DFT results

1. *BCl3 → *BCl2 + *Cl over Mo(110): harmonic transition-state theory on optB88-vdW//rev-vdW-DF2 (remark: the same calculation in rev-vdW-DF2 missed its lab check on barriers) log10 of the forward rate constant in s⁻¹ (200 °C) 12.4, log10 of the forward rate constant in s⁻¹ (300 °C) 12.5, log10 of the forward rate constant in s⁻¹ (400 °C) 12.6, log10 of the backward rate constant in s⁻¹ (300 °C, per site at unit coverages) 3.9, log10 of the reaction probability per collision from the gas (300 °C) 0.0
2. *CH3C(CH2)C(CH3)CH2O → *CH3C(CH2)C(CH3)CHO + *H over Ru(10-15): harmonic transition-state theory on optB88-vdW//rev-vdW-DF2 (remark: the same calculation in rev-vdW-DF2 missed its lab check on barriers) log10 of the forward rate constant in s⁻¹ (200 °C) 5.9, log10 of the forward rate constant in s⁻¹ (300 °C) 7.2, log10 of the forward rate constant in s⁻¹ (400 °C) 8.1, log10 of the backward rate constant in s⁻¹ (300 °C, per site at unit coverages) -0.2
3. the reaction SiH2Cl2* → SiHCl2* + H* on Rh(211): harmonic transition-state theory on r²SCAN+rVV10//rev-vdW-DF2 (remark: the same calculation in rev-vdW-DF2 missed its lab check on barriers; it probably has a faster way to split; the saddle is mainly another motion than the bond's breaking; the slab's lower magnetic state isn't used; further bonds break past the saddle) log10 of the forward rate constant in s⁻¹ (200 °C) 12.3, log10 of the forward rate constant in s⁻¹ (300 °C) 12.4, log10 of the forward rate constant in s⁻¹ (400 °C) 12.4, log10 of the backward rate constant in s⁻¹ (300 °C, per site at unit coverages) -5.2, log10 of the reaction probability per collision from the gas (300 °C) 0.0